At the DFT-LDA level, the (001) surface plane of galena (lead sulfide) (9.0-Å-thick slab) shows a conduction band minimum below the vacuum level of 3.94 eV. As measured, PbS (Fm-3m) has an electron affinity of 4.6 eV (300 K). According to SevenNet-0 (machine-learned potential), neutral F at an interstitial site (F_{i}) in monoclinic ScInNb2O8 (space group P2) (24-site supercell, all Δμ = 0 relative to the elemental phases) has a formation energy E_f of 0.38 eV. At the r2SCAN+D3(BJ) level, rock-salt MgSe (space group Fm-3m) shows a volume of 20.0 A^3/atom. According to PET-OMat-S (machine-learned potential), scheelite-type BaWO4 (space group I41/a) has a volume of 17.7 A^3/atom. According to DFT (r2SCAN), orthorhombic AgPtGa8 (space group C222) (remark: doubtful: the cell and its end members may not have kept one structure) has an excess enthalpy over a mechanical mixture of Ccce PtGa4 and Ccce AgGa4 of 9.868 meV atom⁻¹. At the DFT (r2SCAN) level, hexagonal Ti3Ni3BSi2 (space group P-62m) shows a DOS near E_F (about ±0.4 eV) of 0.787 states/eV per atom. According to DFT (PBE), monoclinic Cs4Te5Se (space group Cm) has a mass per unit volume of 4.390 g/cm³, a mean nearest-neighbour (NN) spacing of 3.150 Å, a length of lattice vector a of 12.65 Å, a length of lattice vector b of 8.546 Å, a c-axis lattice parameter of 8.741 Å and a ∠(a, c) of the conventional cell of 91.50 degrees. At the MACE-MPA-0 (machine-learned potential) level, NiAs-type palladium monotelluride(11-20) (8.4-Å-thick slab) shows a surface energy of 0.41 J/m^2. At the DFT (PBEsol) level, substitutional Li on the Mg site (Li_{Mg}) in ilmenite-type magnesium metasilicate (substitution level 1/8) shows a net magnetic moment of the simulation cell (spin only) of 0.999 μ_B and a highest spin magnetic moment among all atomic sites of 0.076 μ_B. At the DFT (PBEsol) level, a neutral Si vacancy (site 2 of 2) in LaSi2TaO8 (space group I-4m2) (48-atom cell, from the pure elements) shows a formation energy E_f of 8.43 eV. According to DFT (PBEsol), cubic TiNbRu2(110) (space group Fm-3m) (4.4-Å-thick slab) has a workfunction of 4.38 eV. According to DFT (PBE), zinc-blende gallium antimonide(110) (space group F-43m) (17.6-Å-thick slab) has an ionisation energy of 4.48 eV. Experimentally, the (110) surface of GaSb (F-43m) has an ionisation energy of 4.76 eV (single crystal, (110) face, photoelectric threshold). At the DFT (PBEsol) level, NiAuSn8 (space group C222) shows a DOS near E_F (about ±0.2 eV) of 0.363 states/eV per atom. According to DFT (r2SCAN), MnP-type palladium monogermanide(001) (6.3-Å-thick slab) has a DOS near E_F (about ±0.2 eV) of 0.493 states/eV per atom. According to DFT (PBE), substitutional Ca on the La site (Ca_{La}) in rhombohedral Ba2LaRuO6 (space group R-3) (substitution level 1/4) has a length of lattice vector a of 6.084 Å, a c-axis lattice parameter of 14.78 Å, an average distance from the impurity site to the 6 nearest atoms of 2.320 Å and a relative change in volume per atom of -1.585 %. According to DFT-LDA, a neutral vacancy on the Hf sublattice (V_{Hf}) in rhombohedral HfNbCN (space group R3m) (28-site supercell, all Δμ = 0 relative to the elemental phases) has a formation energy E_f of 4.75 eV. At the PBE+D3(BJ) level, monoclinic Mg2ZnSi3N6 (space group Cm) (remark: doubtful) shows a directionally averaged hole effective mass (harmonic mean) of 0.807 m_e. At the DFT (PBEsol) level, neutral C at an interstitial site (C_{i}) in trigonal TaSi2 (tantalum disilicide) (space group P3112) (supercell size: 27 atoms, chemical potential limit: Ta-rich) shows a formation energy E_f of 3.55 eV. According to DFT (r2SCAN), the (11-20) surface of Pb5S4Se (space group R-3m) (8.4 Å film) (remark: doubtful: it includes the strain energy of another functional's geometry) has a surface energy of 0.32 J/m^2. At the PBE+D3(BJ) level, a two-dimensional crystal of rhombohedral InSbTe3 (space group R3m) (1-layer) (remark: doubtful) shows an ionisation energy of 4.80 eV. According to DFT (PBEsol), cubic VW3 (space group Fm-3m) has a DOS near E_F (about ±0.4 eV) of 0.443 states/eV per atom, an orientationally averaged unscreened plasma frequency of 7.094 eV, an orientationally averaged ρλ figure of merit of 8.607 10⁻¹⁶ Ω m² and a mixing energy relative to V and W in the Im-3m structure of -88.07 meV atom⁻¹. According to PET-OMat-S (machine-learned potential), orthorhombic Na2In3Sn2Pb (space group Pmmm) has a G_VRH of 13.21 GPa, a modulus of elasticity (Hill average) of 34.93 GPa, a highest Γ-point phonon frequency of the simulation cell of 158.7 cm⁻¹ and an excess enthalpy over a mechanical mixture of Pmmm Na2In3Pb3 and Pmmm Na2In3Sn3 of -1.546 meV atom⁻¹. At the vdW-DF-cx level, neutral antisite Nb on the Ge sublattice (Nb_{Ge}) in trigonal NbGe2 (niobium digermanide) (space group P3212) (supercell size: 27 atoms, chemical potential limit: Nb-rich) (remark: doubtful: it includes the strain energy of another functional's geometry) shows a formation energy E_f of 0.96 eV. At the PBE0@PBE level, the (010) surface plane of monoclinic HfZrO4 (HZO) (space group Pc) (10.5-Å-thick slab) shows a calculated minimum direct band gap of 6.561 eV.